Simulation summary

Crystal  Space group  Case  Functional  Remark  Result
a-InGaZnO4 model prepared by cooling at 3 K/ps  -  In atom (neighbours O at 2.05, 2.13, 2.14, 2.17 and 2.41 Å; nearest metal Ga at 3.05 Å; 3.35 Å from the defect) at interstitial H (charge 0; as H on metal; nearest metals Zn at 1.8 Å, Ga at 2.7 Å, Zn at 2.8 Å, Ga at 3.1 Å and Ga at 3.2 Å)  LAK on r2SCAN geometries  a learned potential made the glass; the isotropic part lacks core polarization; this form is never the stable one in HSE06  A_iso(¹¹⁵In) -20.1 MHz; principal ¹¹⁵In hyperfine coupling constant of least magnitude -19.4 MHz; ¹¹⁵In A-tensor principal value (middle by absolute value) -20.0 MHz; principal hyperfine parameter Aii of ¹¹⁵In (largest in magnitude) -20.8 MHz
gas-phase Mn(CO)4⁺ production via e⁻ + Mn(CO)5 → Mn(CO)4⁺ + CO + 2e⁻  -  -  B2GP-PLYP-D3(BJ)//ωB97X-D3(BJ)  not checked against measurements; a ground state's spin is unsure  thermochemical reaction threshold ΔE(0 K) 10.51 eV
Ru  P63/mmc  free-standing 1.71 nm thick (0001) film, 8 atomic layers  RPBE on rescaled r2SCAN geometries  -  Fermi-level DOS per atom 1.03 states/(eV atom)
tungsten disilicide (WSi2)  I4/mmm  C randomly substituted for Si, Si-site fraction 9%, overall site fraction 5.8/100  r2SCAN on PBEsol geometries  many defects may have changed form on relaxing; some light atoms bonded to each other  approx. W share of PDOS(EF) 81 %; approx. Si share of PDOS(EF) 15 %; approx. C share of PDOS(EF) 4 %